Calculated properties

When PtAu$_3$ (C2/m) is calculated with SevenNet-l3i5 (machine-learned potential) (remark: without LO-TO splitting), the highest optical phonon frequency at Γ is 130 1/cm. When ZrRuAl$_2$ (F$\bar{4}$3m) is calculated with PET-OMAD-S (machine-learned potential) (remark: without LO-TO splitting), the highest optical phonon frequency at Γ is 320 1/cm. When IrInS (Pmn2$_1$) is calculated with SOGGA (remark: without LO-TO splitting), the highest optical phonon frequency at Γ is 425 1/cm. When ordered Si$_{1.5}$Ge$_{0.5}$C$_3$ (Cm) (-0.75% equibiaxial strain in (100)) is calculated with r2SCAN (remark: without LO-TO splitting), the highest optical phonon frequency at Γ is 976 1/cm. We ran HSE06 on Sn$_2$Si$_2$CGe$_3$ (Amm2) ([001] axis strained uniaxially by -4.5%) (remark: without LO-TO splitting) and found that its highest optical phonon frequency at Γ is 558 1/cm. When open-framework silicon (Si24) ([010] axis strained uniaxially by +1.6%) is calculated with GFN1-xTB (tight binding) (remark: without LO-TO splitting), the highest optical phonon frequency at Γ is 465 1/cm. When unstrained Si (diamond, Fd-3m) is measured, the highest zone-centre phonon is 15.56 THz (Raman spectroscopy). When Fe2AlB2 (Cmmm) is calculated with HSE06 (remark: without LO-TO splitting), the highest optical phonon frequency at Γ is 884 1/cm. We ran r2SCAN on magnesium selenide (MgSe) (P4$_2$/mnm) (shear strain of +3.38% between the [001] and [110] directions) (remark: without LO-TO splitting) and found that its highest optical phonon frequency at Γ is 316 1/cm. We ran optB88-vdW on BiSbTe$_2$Br$_2$ (Pm) (at the lattice parameters of BiSbTe$_2$I$_2$) (remark: without LO-TO splitting) and found that its highest optical phonon frequency at Γ is 162 1/cm. When FeCo$_2$Pb (Fm$\bar{3}$m) is calculated with r2SCAN (remark: without LO-TO splitting), the highest optical phonon frequency at Γ is 199 1/cm. When Pb$_9$Te$_2$Se (C2/m) is calculated with MACE-MPA-0 (machine-learned potential) (remark: without LO-TO splitting), the highest optical phonon frequency at Γ is 117 1/cm. We ran r2SCAN on B4PAsSb2 (Pmm2) (remark: without LO-TO splitting) and found that its highest optical phonon frequency at Γ is 706 1/cm.